First-principles data

fluorinated m-HfO2(001) with 7.6 bridging F/nm², surface Hf atom (bonded to 4 O and 2 F, and to C of the adsorbate; 1.0 Å below the adsorbate-free surface's top heavy atom) beside intact adsorbed Ru(EtCp)2, adsorbed at an areal density of 0.95/nm² / HSE06 ΔSCF on r2SCAN+rVV10 geometries (remark: its lab check passed, but had no case like this; one of several forms of this termination; the surface is metastable, as it has a lower form; less sure, as electrons probably drifted into a level that the hole pulls down; less sure for a transition metal in a compound) / Hf 4f7/2 core-level shift with respect to the substrate line 0.05 eV
MeOH adsorbed on bare tetragonal SrTiO3(001), TiO2-ended, coverage 0.83 per nm², intact / r2SCAN+rVV10 (remark: the real surface's reconstruction is left out) / Bader net charge on the adsorbed molecule or its fragments 0.05 e / shift in the local vacuum level above the surface upon adsorption -0.49 eV
an As dangling bond (backed by one As, one Ga and one In) with O in place of the As near the interface of Al2O3 on As-terminated In0.5Ga0.5As(001), 1.3 Å into the In0.5Ga0.5As from interface 2, the lower As-terminated (001) face of In0.5Ga0.5As against Al2O3 / HISS (remark: one site in one model; shallow levels aren't counted; the defect moves or rebonds away from this site) / energetically favoured charge state with E_F at the top of the In0.5Ga0.5As valence band 0.00 e / thermodynamically stable charge state at E_F = E_CBM in In0.5Ga0.5As -2 e
amorphous indium zinc oxide with an atomic In:Zn ratio of 1:5, In atom (bonded to 6 O; to 5 O without the defect; 3.82 Å from the defect) at an O vacancy holding one H (charge +1; as H on metal; the missing O was bonded to 1 In and 3 Zn; nearest metals In at 2.0 Å, Zn at 2.1 Å, Zn at 2.3 Å, Zn at 3.1 Å and Zn at 3.2 Å) / DFT (r2SCAN) (remark: such values missed their lab check, which had only other elements; a learned potential made the glass) / ¹¹⁵In nuclear quadrupole coupling constant (C_Q) -141 MHz / quadrupole asymmetry parameter η 0.57
gaseous SiMe3(OPh), name: trimethyl(phenoxy)silane / G0W0@ωB97X-D3(BJ)//ωB97X-D3(BJ) / binding energy of occupied level 7, counted from the highest, with levels of like energy grouped 12.7 eV / binding energy of occupied level 8, counted from the highest, with levels of like energy grouped 13.7 eV / binding energy of occupied level 9, counted from the highest, with levels of like energy grouped 13.9 eV / binding energy of occupied level 10, counted from the highest, with levels of like energy grouped 14.4 eV / binding energy of occupied level 11, counted from the highest, with levels of like energy grouped 14.6 eV / binding energy of occupied level 12, counted from the highest, with levels of like energy grouped 14.8 eV
Nb, Mg–vacancy pair moving on the Nb sublattice, path: the lowest for long-range travel / RPBE / migration barrier E_m 0.57 eV
amorphous Ga-Zn oxide (Ga:Zn = 2:1), Zn atom (bonded to 4 O; 2.75 Å from the defect) at interstitial H (charge -1; as a hydroxyl; nearest metals Ga at 2.5 Å, Zn at 2.6 Å, Ga at 2.7 Å, Zn at 2.7 Å and Zn at 2.9 Å) / DFT (r2SCAN) (remark: such values missed their lab check; a learned potential made the glass; metals trap two of the electrons; includes a lasting rearrangement of the glass) / ⁶⁷Zn quadrupole coupling constant (C_Q) 25.4 MHz / quadrupole asymmetry parameter η 0.69
amorphous In-Ga-Zn oxide (In:Ga:Zn = 1:3:6), In atom (bonded to 5 O and 1 H; to 6 O without the defect; 2.10 Å from the defect) at an O vacancy holding two H (charge 0; as two H on metals; the missing O was bonded to 3 In and 1 Zn; nearest metals Zn at 2.3 Å, In at 2.3 Å, In at 2.4 Å, In at 2.5 Å and In at 3.0 Å) / DFT (r2SCAN) (remark: not checked against measurements; a learned potential made the glass; with the core hole its sign may differ) / In 1s binding energy shift in the initial-state approximation, relative to the In mean in the pristine film 0.11 eV / initial-state In 1s core-level shift (CLS) from the same atom's binding energy in the pristine structure 0.09 eV
WSi2 (space group I4/mmm), Zr on W's site, rich limits set by the pure elements or spontaneous vacancies, ignoring other compounds / optB86b-vdW on r2SCAN geometries (remark: not checked against measurements; may not be converged with the cell's size) / Zr impurity formation energy in the W-rich limit, referenced to bulk Zr 0.23 eV / Zr impurity formation energy in the Si-rich limit, referenced to bulk Zr -0.69 eV
transition state of the gas-phase ligand exchange Pt(CH3)2(cod) + AlI3 → Pt(CH3)(cod)I + Al(CH3)I2, singlet path; cod: 1,5-cyclooctadiene / ωB97X-D3(BJ) / bond-breaking Pt···C distance 2.73 Å / Pt-C Mayer bond order (breaking bond) 0.20 / bond-breaking Al···I distance 2.60 Å / Al-I Mayer bond order (breaking bond) 0.70 / incipient Pt–I bond distance 2.71 Å / Mayer bond order between the bond-forming Pt and I atoms 0.54
(0001)-oriented wurtzite-phase ZnO, surface-hydroxylated to 5.6 bridging OH groups/nm², surface O atom (bonded to 2 H and Zn; donating 2 H bonds to O; 0.6 Å above the adsorbate-free surface's top heavy atom) beside reacted HCOOH (split into OH (on Zn) and CHO (on O and Zn)), adsorbed at an areal density of 0.92/nm² / r2SCAN ΔSCF on r2SCAN+rVV10 geometries (remark: the slab has an unscreened polarization field; the slab's own field lowers the top's lines by roughly 0.2 eV against the substrate's; other products may be lower) / O 1s binding energy (referenced to the vacuum level of the adsorbate-free surface, calibrated to one measured line) 536.27 eV / O 1s core-level shift with respect to the substrate line 3.00 eV / initial-state contribution to the O 1s core-level shift relative to the substrate peak 1.16 eV
amorphous Ti60Si15O25, melt-quenched / DFT (PBEsol) (remark: a learned potential made the glass) / shortest Si–Si distance 2.33 Å / d_min(Si–O) 2.66 Å / d_min(Si–Ti) 2.40 Å / shortest O–O distance 2.35 Å / d_min(O–Ti) 1.87 Å / shortest Ti–Ti distance 2.50 Å
reaction of Ga(C2H5)2(CH3O) with CH3OH to form Ga(C2H5)(CH3O)2 and C2H6 in the gas phase / CCSD(T)//ωB97X-D3(BJ) / reaction enthalpy ΔH_r (298 K) -77.9 kJ/mol
clean InP(110) surface, F atom (in F5W; bonded to W; F-W 1.88 Å) of the adsorbed product of the step WF6 → WF5* + F*, adsorbed at an areal density of 0.68/nm² / r2SCAN ΔSCF on r2SCAN+rVV10 geometries (remark: not checked against measurements; the product may have lower forms; less sure, as electrons probably drifted into a level that the hole pulls down) / F 1s BE shift (reference: F attached to W in WF6 vapor) -4.15 eV / final-state component ΔE_final of the F 1s shift from F bonded to W in WF6 gas -2.55 eV
reaction Si2Cl6* → 2 SiCl3* on Co/Si-terminated CoSi(100) precovered with 1.9 (Cp) per nm², slab cell with a surface area of 1.56 nm² / harmonic transition-state theory on r2SCAN+rVV10//rev-vdW-DF2 (remark: the same calculation in rev-vdW-DF2 missed its lab check on clean surfaces' barriers; the barrier may be far too high, as the path may not begin at the reactant's lowest pose; the slab's lower magnetic state isn't used; may be too fast, as any rise to the separated fragments isn't counted) / lg(k_fwd/s⁻¹) at 200 °C -3.2 / lg(k_fwd/s⁻¹) at 300 °C -0.4 / lg(k_fwd/s⁻¹) at 400 °C 1.6 / log10 of the reactive sticking coefficient at 300 °C, neglecting site blocking by the layer -1.2
anatase TiO2 co-doped with 3 P and 1 Li on Ti sites per 16 formula units, most stable of the configurations tested, unstressed, P1 space group, axes in the ideal anatase setting with a ≤ b / DFT-LDA (remark: the same calculation in r2SCAN+rVV10 missed its lab check) / frequency of the a-polarised soft phonon 277 cm⁻¹ / frequency of the soft mode polarized along b 112 cm⁻¹ / soft TO mode frequency for E ∥ c 334 cm⁻¹ / soft-mode fraction of the ionic dielectric tensor component ε_ion,aa 0.07 / soft-mode share of the b-axis lattice permittivity 0.08 / relative contribution of the soft mode to the lattice dielectric constant along c 0.10
a-SiO2 surface, F surface density 4.1 nm⁻², ligand transfer F* + Ga(NMe2)3 → NMe2* + GaF(NMe2)2, which hands NMe2 to a top Si atom (originally bonded to 3 O and 1 F), 1.45 nm² slab cell / HSE06-D3(BJ)//r2SCAN+rVV10 (remark: not checked against measurements; one patch of a glass that a learned potential made; other bonds change too; the surface is metastable, as it has a lower form) / ΔE_rxn (separated reactants → separated products) -0.04 eV / energy of reaction from the isolated reactants to the adsorbed products, without desorption -0.97 eV / product desorption energy 0.92 eV
a-InGaZnO4 (6.9 OH/nm²), band of the bend of OH bonded to Ga (one mode per cell) at the reacting site after the step O-H* + Si(OEt)4 → O-Si(OEt)3* + EtOH, 1.2 nm² per periodic cell / DFT (PBEsol) (remark: such values missed their lab check in r2SCAN+rVV10; one small patch, and a learned potential made the glass; the product may have lower forms) / ν̃_harm 1036 cm⁻¹
Ta (space group P4_2/mnm, #136), bound vacancy–hydrogen pair, most stable of the inequivalent Ta sites, vacancies equilibrated, in 1 bar of H2, assuming no compound precipitates / r2SCAN+rVV10 on rescaled r2SCAN geometries (remark: not checked against measurements) / common logarithm of the equilibrium H-to-host atom ratio in solid solution at 100 °C -35.6 / common logarithm of the equilibrium H-to-host atom ratio in solid solution at 400 °C -21.4 / common logarithm of the equilibrium H-to-host atom ratio in solid solution at 800 °C -14.7
OH-terminated monoclinic ZrO2(001) (7.5 bridging OH nm⁻²), gain peak (mostly the umbrella of CH3 bonded to Si) in the infrared difference spectrum (after less before, reacting groups only, field normal to the surface, 20 cm-1 line width) of the step O-H* + SiMe3(NMe2) → O-SiMe3* + HNMe2, 1.1 nm² per periodic cell / r2SCAN+rVV10 (remark: such values missed their lab check in r2SCAN+rVV10; the product may have lower forms) / ν̃_harm 1264 cm⁻¹
step Cu(acac)2* → Cu(acac)* + acac* on the (001) face of θ-CuAl2 with Al termination, precovered by 3.8 CH3 adsorbates per nm², 1.83 nm² cell, acac: acetylacetonate / optB88-vdW//rev-vdW-DF2 (remark: the same calculation in rev-vdW-DF2 missed its lab check on clean surfaces' barriers; the surface itself rearranges; an adsorbed state may be short-lived; it may split as it lands; the search may have missed a lower arrangement of the layer) / intrinsic activation energy of the surface step, from the adsorbed reactant 0.34 eV
amorphous In-Ga-Zn-O (In:Ga:Zn = 1:4:1), O atom (neighbours Ga at 1.80 Å (which has 4 O), Ga at 1.81 Å (4 O), Ga at 2.03 Å (6 O)), quenched structure 6, no defects, broadening of 1 eV, energy axis shifted so the ZnO peak matches experiment / r2SCAN with half a core hole (remark: such values missed their lab check; a learned potential made the glass) / E_onset (O K-edge, σ = 0.25 Mb) 532.95 eV / intensity-weighted mean energy of the O K-edge absorption (528–548 eV) 539.38 eV / position of the 1st of 3 absorption peaks at the O K edge 535.6 eV / energy of the 2nd of 3 peaks in the O K-edge XANES 538.3 eV / energy of the 3rd of 3 absorption maxima at the oxygen K edge 545.6 eV
wet-chemical oxidation of the Ge-Ge bond in the germanium model cluster Ge(GeH3)2(OH)-GeH3 by aqueous H2O2 containing HF, stepwise oxidation mechanism, with 3 additional explicit waters, etchant as a preformed complex at 1 M / LC-ωPBE-D3(BJ)/SMD//B3LYP-D4 (remark: this method missed its lab check) / ΔG_RC relative to isolated reactants (T = 25 °C) 10.8 kJ/mol / ΔG of the adduct intermediate with respect to the separate reactants at 25 °C 23.6 kJ/mol / relative Gibbs energy of TS2 at 25 °C (forming Ge-O, breaking Ge-Ge and O-O, transferring H, separated reactants = 0) 157.0 kJ/mol / ΔG(separated reactants → product complex) at 25 °C -361.9 kJ/mol
tetragonal GeO2, Tc-on-Ge substitution (Tc_Ge), charge -1, spin 1, about D2h symmetry, nucleus: O with 3 Ge at 1.85 to 1.93 Å, 3.47 Å from the atom with the most spin, mean of 4 alike / r2SCAN on HSE06 geometries (remark: in a test radical the isotropic part was over 25% off the all-electron value) / ¹⁷O Fermi contact term -1.13 MHz / ¹⁷O anisotropic hfi parameter (A∥ − a)/2 -0.27 MHz
Ga2O3 monolayer in the α-In2Se3 structural family, in a form with sixfold metals and the middle anion off-centre, on its own relaxed lattice / r2SCAN+rVV10 (remark: not checked against measurements) / total-energy difference E − E(polar) 40.45 meV per 5-atom cell
vitreous GeSe2, one NH3 molecule, bottleneck of one cell, d(center–nearest atom) = 2.56 Å in the unperturbed host, guest–host d_min = 2.45 Å for H···Se / PBE0-D3(BJ) on r2SCAN+rVV10 geometries (remark: not checked against measurements; a learned potential made the glass; a lower path may be missing) / activation energy for permeation, from the gas phase to the top of the easiest path through the glass 0.17 eV / diffusion activation energy E_D (maximum along the most favourable pathway through the glass, measured from the most stable site) 0.89 eV
2H-WSe2 (space group P63/mmc), O on Se's site next to a vacancy of Se, 2H polytype, at the measured lattice, charge -1, Cs but nearly C3v symmetry, local vibrational mode: the 2nd highest of 3 / DFT (r2SCAN) / fractional contribution of the defect's oxygen atom to the kinetic energy of the mode 0.95 / kinetic energy fraction of the mode localized on a W neighbor at 2.04 Å from the defect O 0.02 / kinetic energy fraction of the mode localized on a W neighbor at 2.05 Å from the defect O 0.02 / inclination to the c axis of the motion of the oxygen atom in the defect 86 deg
the reaction (CH3)3CNH2* → CH3C(CH2)(CH3)NH2* + H* on Rh(111) precovered with 7.9 CO per nm², 1.01 nm² cell / RPBE//rev-vdW-DF2 (remark: the reactant is unbound in this method, so this means little) / intrinsic activation energy of the surface step, from the adsorbed reactant 0.94 eV
isolated Au adatom on Mo(110) under 1.5% biaxial tensile strain / transition-state theory on RPBE with r2SCAN+rVV10's prefactor (remark: not checked against measurements) / adatom hop rate per path along the easy diffusion direction at 25 °C 1.2e+09 s⁻¹ / adatom hop rate per path along the easy diffusion direction at 100 °C 4.5e+09 s⁻¹ / adatom hop rate per path along the easy diffusion direction at 250 °C 2e+10 s⁻¹
amorphous In-Ga-Zn-O (In:Ga:Zn = 3:2:1), O atom (bonded to 3 In and 1 Ga; 3.39 Å from the defect) at an O vacancy holding one H (charge -1; as H on metal; the missing O was bonded to 2 In and 2 Ga; nearest metals Ga at 1.6 Å, In at 2.1 Å, Ga at 2.2 Å, In at 2.8 Å and Zn at 3.4 Å) / DFT (r2SCAN) (remark: such values missed their lab check; a learned potential made the glass; it may ionize in a larger cell; metals trap two of the electrons, and in HSE06 such forms are almost never as stable as charge +1) / electric quadrupole coupling constant C_Q of the O-17 nucleus 2.08 MHz / quadrupole asymmetry parameter η 0.32
gaseous AlMe2(CH2tBu), name: dimethyl(neopentyl)aluminium / CCSD(T)//ωB97X-D3(BJ) (remark: not checked against measurements; the ion is at best metastable) / EA_adiab 0.06 eV / anion VDE 0.80 eV
a Si vacancy near the interface of SiO2 on 4H-SiC(11-20), 6.8 Å into the 4H-SiC from interface 1, at a site bonded to 4 C / DFT (r2SCAN) (remark: one site in one model; shallow levels aren't counted; the defect moves or rebonds away from this site) / equilibrium defect charge at E_F − E_V = 0, referenced to the 4H-SiC valence band 2 e / equilibrium charge state at E_F = E_C in 4H-SiC -3 e